Simulation summary

intermetallic RuRhCoAl in P3m1, (11-20) slab, 8.2 Å film by r2SCAN+rVV10 => surface energy 2.59 J/m2
intermetallic TiTaPtAl3 in Amm2, (010) slab, 11.6 Å film by r2SCAN+SOC => surface energy 2.02 J/m2